formula	symmetry	case	method	ionization potential (IP) [eV]
Ca4GeSi	R-3m	(01-12) surface, ending in 2 Ca over GeSi, from the bulk band edges	HSE06	3.1
LiInP2O7	P21	(001) surface, ending in half a plane of O over PO, half a plane of O and O, from the bulk band edges	r2SCAN	10.4
Y7ScO12	C2/c	(21-1) surface, ending in 3 O over 2 O, from the bulk band edges	HSE06	6.9
Cd4OS3	Pmn21, orthorhombic	(1 0 0) slab, terminated by Cd2OS over Cd, from the bulk band edges	r2SCAN	5.9
Na2ZnB6O11	C2/c, monoclinic	(1 0 0) slab, terminated by a half-occupied layer of ZnO over O, from the bulk band edges	HSE06	8.1
HgCd2O3	R-3m, rhombohedral	(10-14) slab, terminated by O over Cd, from the bulk band edges	r2SCAN	5.4
MgSiAsP	Cc	(001) surface, ending in half a plane of AsP over MgSi, from the bulk band edges	HSE06	6.0
AsTeS3	P21/c, monoclinic	(0 2 1) slab, terminated by S over S and As2S, from the bulk band edges	HSE06	5.4
Zr6O11	Pmm2, orthorhombic	(1 0 0) slab, terminated by Zr3O5 over Zr3O6, from the bulk band edges	HSE06	3.5
Ni3Mo2O8(TeO3)	C2/m, monoclinic	(1 1 -1) slab, terminated by O over O and O, from the bulk band edges	HSE06	8.0
Sr2Bi2Se5	P-3m1, trigonal	(0001) slab, terminated by Se over Bi, from the bulk band edges	r²SCAN+rVV10	6.0
LiBa3Ru2O9	Cmcm, orthorhombic	(0 0 1) slab, terminated by a half-occupied layer of Li over BaO3, from the bulk band edges	HSE06	4.6
Wadsley–Roth Nb9O21(PO4)	I-4, tetragonal	(1 2 0) slab, terminated by O over O, O, O and O, from the bulk band edges	HSE06	9.3
vacancy-ordered double perovskite rubidium hexachlorozirconate	Fm-3m, cubic	(3 3 1) slab, terminated by 2 Cl (out of RbCl3) over RbCl (out of RbCl3) and Zr, from the bulk band edges	r²SCAN+rVV10	7.5
Zn2OS	I-42d, tetragonal	(1 0 1) slab, terminated by a half-occupied layer of Zn over S, from the bulk band edges	r2SCAN	6.3
HfO2	P42/nmc	(100) surface, ending in half a plane of HfO2 over HfO2, from the bulk band edges	HSE06	7.3